DFT results

With r²SCAN, we obtain for RhPd3Zn4 [#229] a bulk modulus K of 171 GPa.
Calculations on Lu4O5S [#10] with r²SCAN yield a V/N of 14.8 Å3/atom.
With r²SCAN, we obtain for Zr2MnGa3 [#194] a mass density of 7.28 g cm⁻³, a signed distance to the hull of all other phases (positive above) of 22 meV/atom, a cohesive energy per atom of 4.41 eV atom⁻¹ and a DOS at the Fermi level of 0.47 per eV per atom.
With r²SCAN+U, we obtain for Li5Ni2F12 [C2] a V/N of 9.4 Å3/atom.
With r²SCAN, we obtain for NaMoO3 [Pnma] a spin polarization of the current (negative for minority spin) of 0.0 %.
With PBE, we obtain for GdGaTeO6 [P-31c] a net magnetic moment μ of 0.00 Bohr magnetons per atom.
Calculations on LiNbS2 [#194] with HSE06+D3 yield a net magnetic moment μ of 0.00 Bohr magnetons per atom.
With r²SCAN+U, we obtain for RbTlMnF5 [#47] a largest local moment of 3.29 Bohr magnetons, a μ0M of 0.00 T and a magnetic energy difference ΔE = E_other − EFM (lowest-energy other order) of -43 meV per magnetic atom.
Calculations on RbAgAlF6 [#74] with r²SCAN yield a net magnetic moment μ of 0.00 Bohr magnetons per atom.
With r²SCAN, we obtain for LiPtAs [#63] a theoretical bandgap energy of 0.00 eV.
With PBE, we obtain for Mg2TcO4 [#44] a mass density of 4.50 g cm⁻³, a signed distance to the hull of all other phases (positive above) of 15 meV/atom and a cohesive energy per atom of 5.35 eV atom⁻¹.
With r²SCAN+rVV10, we obtain for Cu2GaAlTe4 [#121] a formation energy of -0.35 eV atom⁻¹.
With r²SCAN, we obtain for Ra2OSe [#59] a valence-band-edge weight projected onto oxygen p orbitals of 51 %.
With r²SCAN, we obtain for barium tellurate [#15] a mass density of 5.36 g cm⁻³, a signed distance to the hull of all other phases (positive above) of 9 meV/atom and a cohesive energy per atom of 4.55 eV atom⁻¹.
Calculations on YMoN2I2 [#11] with r²SCAN+D4 yield a theoretical bandgap energy of 0.44 eV.
With PBE, we obtain for NdGa [#63] a modulus of elasticity in shear of 24.2 GPa and an elastic modulus of 63 GPa.
Calculations on SrLaAsTe [#123] with PBE yield a mass density of 5.35 g cm⁻³, a signed distance to the hull of all other phases (positive above) of 118 meV/atom and a cohesive energy per atom of 4.35 eV atom⁻¹.
Calculations on Ba3CrTe4Br [#140] with PBE yield a theoretical bandgap energy of 0.45 eV.
With r²SCAN, we obtain for TaRhAs [Pnma] a net magnetic moment μ of 0.00 Bohr magnetons per atom.
With r²SCAN, we obtain for KRa2IO6 [#12] a formation energy of -1.93 eV atom⁻¹.
With r²SCAN, we obtain for Ba2HgSn [#225] a theoretical minimum direct band gap of 0.36 eV.
With r²SCAN, we obtain for ordered NbBr3.5Cl0.5 [#9] a high-frequency dielectric constant ε∞ (r2SCAN) of 5.96.
With r²SCAN, we obtain for iron oxyhydroxide [#166] a mass density of 4.16 g cm⁻³ and a cohesive energy per atom of 4.53 eV atom⁻¹. When FeO2H (goethite, Pnma) is measured, the density is 4.37 g/cm³ (from specific gravity).
With DD-RSH-CAM, we obtain for MgF2·4H2O [#12] an offset of the lowest direct gap above the band gap calculated with DD-RSH-CAM of 0.00 eV.